Simulation summary

PET-MAD, harmonic, on a structure that the potential relaxed and DFT didn't run on LaMg3N3 (C2/m) finished: lowest Γ-point optical phonon frequency from a machine-learned potential (negative if imaginary) = 42 cm⁻¹, highest Γ-point phonon frequency without LO-TO splitting (machine-learning potential) = 656 cm⁻¹, MLIP-predicted frequency of the softest cell-doubling mode (negative for an unstable mode) = 26 cm⁻¹, largest imaginary phonon frequency from a machine-learning potential (given as negative, 0 if none) = 0 cm⁻¹, highest phonon wavenumber calculated with a machine-learning force field = 689 cm⁻¹, MLIP-predicted mean phonon wavenumber = 343 cm⁻¹
PET-OMat, harmonic, on a structure that the potential relaxed and DFT didn't run on Li₃BaHoO₄ (Pnma) finished: lowest Γ-point optical phonon frequency from a machine-learned potential (negative if imaginary) = -45 cm⁻¹, highest Γ-point phonon frequency without LO-TO splitting (machine-learning potential) = 642 cm⁻¹, MLIP-predicted frequency of the softest cell-doubling mode (negative for an unstable mode) = -34 cm⁻¹, largest imaginary phonon frequency from a machine-learning potential (given as negative, 0 if none) = -45 cm⁻¹, highest phonon wavenumber calculated with a machine-learning force field = 669 cm⁻¹
PET-MAD, harmonic, on a structure that the potential relaxed and DFT didn't run on MoPt3P5 (Pca21) finished: lowest Γ-point optical phonon frequency from a machine-learned potential (negative if imaginary) = 26 cm⁻¹, highest Γ-point phonon frequency without LO-TO splitting (machine-learning potential) = 483 cm⁻¹, MLIP-predicted frequency of the softest cell-doubling mode (negative for an unstable mode) = 13 cm⁻¹, largest imaginary phonon frequency from a machine-learning potential (given as negative, 0 if none) = 0 cm⁻¹, highest phonon wavenumber calculated with a machine-learning force field = 483 cm⁻¹, MLIP-predicted mean phonon wavenumber = 250 cm⁻¹
PET-MAD, harmonic, on a structure that the potential relaxed and DFT didn't run on ZrSi₆ (Cmcm) finished: lowest Γ-point optical phonon frequency from a machine-learned potential (negative if imaginary) = 62 cm⁻¹, highest Γ-point phonon frequency without LO-TO splitting (machine-learning potential) = 519 cm⁻¹, MLIP-predicted frequency of the softest cell-doubling mode (negative for an unstable mode) = 33 cm⁻¹, largest imaginary phonon frequency from a machine-learning potential (given as negative, 0 if none) = 0 cm⁻¹, highest phonon wavenumber calculated with a machine-learning force field = 519 cm⁻¹, MLIP-predicted mean phonon wavenumber = 297 cm⁻¹
PET-MAD, harmonic, on a structure that the potential relaxed and DFT didn't run on YAuF6 (P4/mnc) finished: lowest Γ-point optical phonon frequency from a machine-learned potential (negative if imaginary) = 38 cm⁻¹, highest Γ-point phonon frequency without LO-TO splitting (machine-learning potential) = 631 cm⁻¹, MLIP-predicted frequency of the softest cell-doubling mode (negative for an unstable mode) = 21 cm⁻¹, largest imaginary phonon frequency from a machine-learning potential (given as negative, 0 if none) = 0 cm⁻¹, highest phonon wavenumber calculated with a machine-learning force field = 631 cm⁻¹, MLIP-predicted mean phonon wavenumber = 262 cm⁻¹
a learned potential, harmonic, on a structure that the potential relaxed and DFT didn't run on CsPF₆ (F4̄3m) finished: lowest Γ-point optical phonon frequency from a machine-learned potential (negative if imaginary) = 63 cm⁻¹, highest Γ-point phonon frequency without LO-TO splitting (machine-learning potential) = 859 cm⁻¹, MLIP-predicted frequency of the softest cell-doubling mode (negative for an unstable mode) = 14 cm⁻¹, largest imaginary phonon frequency from a machine-learning potential (given as negative, 0 if none) = 0 cm⁻¹, highest phonon wavenumber calculated with a machine-learning force field = 914 cm⁻¹, MLIP-predicted mean phonon wavenumber = 381 cm⁻¹
a learned potential, harmonic, on a structure that the potential relaxed and DFT didn't run on TiCo₂Be (Fm3̄m) finished: lowest Γ-point optical phonon frequency from a machine-learned potential (negative if imaginary) = 269 cm⁻¹, highest Γ-point phonon frequency without LO-TO splitting (machine-learning potential) = 430 cm⁻¹, MLIP-predicted frequency of the softest cell-doubling mode (negative for an unstable mode) = 154 cm⁻¹, largest imaginary phonon frequency from a machine-learning potential (given as negative, 0 if none) = 0 cm⁻¹, highest phonon wavenumber calculated with a machine-learning force field = 484 cm⁻¹, MLIP-predicted mean phonon wavenumber = 288 cm⁻¹
PET-OMat, harmonic, on a structure that the potential relaxed and DFT didn't run on CuIr₂O₅ (Pc) finished: lowest Γ-point optical phonon frequency from a machine-learned potential (negative if imaginary) = 12 cm⁻¹, highest Γ-point phonon frequency without LO-TO splitting (machine-learning potential) = 717 cm⁻¹, MLIP-predicted frequency of the softest cell-doubling mode (negative for an unstable mode) = 4 cm⁻¹, largest imaginary phonon frequency from a machine-learning potential (given as negative, 0 if none) = 0 cm⁻¹, highest phonon wavenumber calculated with a machine-learning force field = 731 cm⁻¹, MLIP-predicted mean phonon wavenumber = 378 cm⁻¹